{"formula": "antifluorite Mg2Si", "case": "under uniaxial strain of +2.4% in the [111] direction", "experiment": "unstrained Mg2Si (antifluorite, Fm-3m): band gap 0.77 eV (0 K, indirect)", "xc": "DFT-r2SCAN", "computed E_gap [eV]": 0.37}
{"formula": "Fe2MoTiAs4", "sg": "Pm, #6", "case": "at the lattice parameters of CrMoFe2As4", "xc": "DFT-HSE06", "computed E_gap [eV]": 0.00}
{"formula": "C6H6N2O4Se", "sg": "Cc", "xc": "HSE06+D3", "computed E_gap [eV]": 3.91}
{"formula": "C3S8", "sg": "P-1, #2", "case": "under 1 GPa pressure", "xc": "HSE06+D3", "computed E_gap [eV]": 2.32}
{"formula": "Li3NbS2Se2", "sg": "Cmm2", "case": "-0.8% biaxial strain in the (100) plane", "xc": "r2SCANh", "computed E_gap [eV]": 3.43}
{"formula": "Tl2LaAcTe3Se", "sg": "C2/m, #12", "case": "(001) biaxial strain, ε = +0.5%", "xc": "DFT-HSE06", "computed E_gap [eV]": 1.84}
{"formula": "K3Rb3H4Cl2", "sg": "C2", "xc": "HISS", "computed E_gap [eV]": 5.05}
{"formula": "Zn4SbP3Br4", "sg": "Cm, #8", "case": "at the lattice parameters of Zn4SbP3I4", "xc": "HSE06+D3(BJ)", "computed E_gap [eV]": 0.70}
{"formula": "CuBa2O2F2", "sg": "I4/mmm, #139", "xc": "TM", "computed E_gap [eV]": 0.00}
{"formula": "ordered Hf0.125Ti0.875O2", "sg": "P1, #1", "xc": "DFT-HSE06", "computed E_gap [eV]": 3.94}
{"formula": "CaSnSb2O8", "sg": "C2/m", "case": "on the lattice of SrSnSb2O8", "xc": "DFT-HSE06", "computed E_gap [eV]": 3.03}
{"formula": "AuTa5", "sg": "C2/m, #12", "xc": "HISS", "computed E_gap [eV]": 0.00}